Computed values

CaSi$_{2}$O$_{5}$ in P$\bar{1}$ | r2SCAN | nearest-neighbour Si–O distance: 1.60 Å | nearest-neighbour Ca–O distance: 2.30 Å
ordered In$_{0.25}$Al$_{0.75}$As in P$\bar{4}$3m, arsenic interstitial, defect formation energy minimized over growth conditions | r²SCAN with HSE06 band edges (remark: further charges may be stable) | defect formation energy of the +3 charge state for E$_{F}$ at the valence band edge: 2.40 eV | defect formation energy of the +2 charge state for E$_{F}$ at the valence band edge: 2.63 eV | defect formation energy of the +1 charge state for E$_{F}$ at the valence band edge: 2.07 eV | defect formation energy of the 0 charge state for E$_{F}$ at the valence band edge: 3.32 eV | defect formation energy of the -1 charge state for E$_{F}$ at the valence band edge: 4.53 eV